Within DFT-PBEsol, Tl₃VSe₂S₂ [Fmm2, No. 42] is found to have a calculated band gap of 1.25 eV.

Within rev-vdW-DF2, Ga substituting for Ge (site 2 of 2) in R8 Ge [R-3] (1 in 32) (remark: doubtful: it includes the strain energy of another functional's geometry) is found to have a substitution energy E_sub of 0.07 eV.